Calculated properties

Formula & Space group & Method & Result \\
\hline
intermetallic SrAg2Zn4 & I4/mmm & DFT (r2SCAN) & Ag 4d orbital occupancy per atom 9.9; centre of gravity of the occupied Ag 4d states with respect to the Fermi energy -4.99 eV; Zn 3d orbital occupancy per atom 10; centre of gravity of the occupied Zn 3d states with respect to the Fermi energy -7.52 eV \\
intermetallic Rh3CuIn2 & P4/mmm & DFT (r2SCAN) & shear modulus of elasticity 73.3 GPa; Young's modulus 194 GPa; Poisson coefficient 0.32; density 11 g/cm3; bulk modulus −V(∂P/∂V) 183 GPa; universal anisotropic index 0.80 \\
BaPt(CN)4·4H2O & C2/c & r2SCAN+rVV10 shifted to the HSE06 gap & absorption threshold for vertical transitions at α = 10 μm⁻¹ 2.04 eV; limiting efficiency of a 0.5-micrometre-thick solar cell based on the direct absorption spectrum 21.1 % \\
GaSnSe & R-3m & r2SCAN+rVV10 & centre of gravity of the occupied Sn 5p states with respect to the Fermi energy -3.42 eV; Se 4p orbital occupancy per atom 4.4; centre of gravity of the occupied Se 4p states with respect to the Fermi energy -4.11 eV \\
intermetallic Ru4PdAl5 & P4/mmm & DFT (r2SCAN) & Im ε_inter at ħω = 0.5 eV 59; Im ε_inter at ħω = 0.75 eV 24; Im ε_inter at ħω = 1 eV 19; Im ε_inter at ħω = 1.25 eV 9.1; Im ε_inter at ħω = 1.5 eV 6.4; Im ε_inter at ħω = 2 eV 6.8 \\
FePt3 & Cmmm & DFT (r2SCAN) & DOS(E_F) 0.70 per eV per atom \\
TiV2O4 & Fd-3m & GW (G0W0@r2SCAN) & theoretical bandgap energy 1.38 eV \\
Cd4MnSeS4 & I-4 & r2SCAN+rVV10 & net magnetic moment μ 0.00 Bohr magnetons per atom \\
Mg4PdCu & I422 & DFT (r2SCAN) & average atomic basin volume of magnesium from Bader analysis 9.2 Å³; average atomic basin volume of palladium from Bader analysis 40.8 Å³; average atomic basin volume of copper from Bader analysis 32.3 Å³ \\
La2GeO2S3 & Pnma & DFT (r2SCAN) & single-crystal elastic constant C44 36.2 GPa; single-crystal elastic constant C55 37.0 GPa; single-crystal elastic constant C66 40.7 GPa \\
intermetallic Zr6ZnIn & P4/mmm & DFT (r2SCAN) & Im ε_inter at ħω = 0.5 eV 67; Im ε_inter at ħω = 0.75 eV 63; Im ε_inter at ħω = 1 eV 52; Im ε_inter at ħω = 1.25 eV 44; Im ε_inter at ħω = 1.5 eV 34; Im ε_inter at ħω = 2 eV 23 \\
intermetallic Ca2IrGa7 & P-4m2 & DFT (r2SCAN) & Ca-site V_zz -0.81 ×10²¹ V/m²; Ca-site field-gradient asymmetry parameter 0.08; size of the Ca NMR quadrupolar coupling C_Q 0.799 MHz; Ca NQR frequency ν_NQR (highest line) 0.171 MHz \\